Computed values

rhombohedral ZnCdLi2P2 (R3m) by DFT-PBE -> hole mass (harmonic mean over directions) 0.194 m_e
tetragonal Ca2Li2AsSb (P4mm) by DFT-PBE (remark: doubtful) -> hole mass (harmonic mean over directions) 1.213 m_e
GaAl5N6 (P-6m2) by DFT (LDA) -> hole mass (harmonic mean over directions) 0.546 m_e
Al3Se2S, sheet by DFT-PBE (remark: doubtful) -> hole mass (harmonic mean over directions) 2.950 m_e
MgZnO2 (C2/m), -3.6% uniaxial strain along [100] by DFT-r2SCAN (remark: doubtful) -> hole mass (harmonic mean over directions) 0.958 m_e
orthorhombic Zr2PbBaO6 (Amm2), +3% biaxial strain in the (001) plane by DFT-PBEsol (remark: doubtful) -> hole mass (harmonic mean over directions) 1.422 m_e
orthorhombic SnGeSe2 (Pmn2_1) by GLLB-SC -> hole mass (harmonic mean over directions) 0.256 m_e
orthorhombic TiHfPb2O6 (Pmm2) by mBJ (remark: doubtful) -> hole mass (harmonic mean over directions) 0.624 m_e
monoclinic In3P2As (Cm) by DFT (LDA) (remark: doubtful: the gap is so narrow that the bands may be inverted) -> hole mass (harmonic mean over directions) 0.064 m_e
monoclinic Sr3Si2Sb4 (C2/c) by LAK -> hole mass (harmonic mean over directions) 0.353 m_e
monoclinic Ge3Si3N8 (C2), -3% biaxial strain in the (100) plane by DFT-PBEsol (remark: doubtful) -> hole mass (harmonic mean over directions) 1.311 m_e, energy relative to the unstrained cell 16.97 meV/atom
monoclinic Sn4S3Se5 (Cm), +2% biaxial strain in the (100) plane, other dimensions held by DFT (LDA) (remark: doubtful) -> hole mass (harmonic mean over directions) 0.662 m_e
rhombohedral Cd6Se5Te (R3), +3% uniaxial strain along [0001], other dimensions held by r2SCAN+D3(BJ) -> hole mass (harmonic mean over directions) 0.260 m_e
Zn4Se3Te (Cm) by DFT-PBEsol -> hole mass (harmonic mean over directions) 0.268 m_e
tetragonal indium niobate (P-4m2), at 2 GPa by DFT-r2SCAN -> hole mass (harmonic mean over directions) 1.528 m_e
rhombohedral LaRbS2 (R-3m), +1.6% uniaxial strain along [0001], other dimensions held by DFT-PBE -> hole mass (harmonic mean over directions) 0.792 m_e